Simulation summary

Compound, Case, Method, Remark, Result
gaseous WO(OH)BrCl2, -, ωB97X-D3(BJ), -, dipole moment 2.64 D
gaseous Si(CH2CH3)4, -, ωB97X-D3(BJ), -, dipole moment 0.00 D
gaseous WH2CpBr, -, ωB97X-D3(BJ), -, dipole moment 3.13 D
gaseous Hf(CH3N(CH3)NH)(N(CH3)2)3, -, ωB97X-D3(BJ), -, dipole moment 2.32 D
gaseous Zr(hmds)2(NMe2)Cl, "from the crystal with space group P21/c, 8 formula units per primitive cell", rev-vdW-DF2, -, dipole moment 2.20 D; mean Zr-Cl bond length 2.427 Å; mean Zr-N bond length 2.065 Å
gaseous SiH3NHN(CH3)2, -, ωB97X-D3(BJ), -, dipole moment 1.85 D
gaseous Ga(C7H14NOS)3 (C7H14NOS has SMILES CC(C)N(C(=O)[S-])C(C)C), "corresponding to a hypothetical crystal of space group P-1 with a primitive cell of 2 formula units, packed as in the In analogue", rev-vdW-DF2, -, dipole moment 2.07 D; lowest harmonic wavenumber 12 cm-1; mean Ga-O bond length 2.043 Å; mean Ga-S bond length 2.425 Å
gaseous Ir((CH3)3CNH)(CO)2, -, ωB97X-D3(BJ), -, dipole moment 2.92 D
gaseous Ta(CH3NCH2)(N(CH3)2)4, -, ωB97X-D3(BJ), -, dipole moment 1.59 D
gaseous RhH(PF3)4, -, ωB97X-D3(BJ), -, dipole moment 0.47 D
gaseous CH2CNCCH, -, PBE0-D3(BJ), -, dipole moment 1.26 D; HOMO energy -6.96 eV; calculated HOMO-LUMO gap 5.58 eV; zero-point energy 140.1 kJ/mol; standard entropy at 298 K 298 J/(mol K)
gaseous Mo(N(CH3)2)3(SiHCl2), -, ωB97X-D3(BJ), -, dipole moment 5.89 D
gaseous MoHCp2Br, -, ωB97X-D3(BJ), -, dipole moment 5.43 D
gaseous Sb(CH3NCH2)(N(CH3)2)2, -, ωB97X-D3(BJ), -, dipole moment 1.38 D
gaseous triplet IrH(SiHCl2)Cl3, -, ωB97X-D3(BJ), "a species has a lower, rearranged form; a species is a high-lying triplet, not what would really form", dipole moment 2.30 D
gaseous Ni(CH3O)(EtCp), -, ωB97X-D3(BJ), -, dipole moment 1.64 D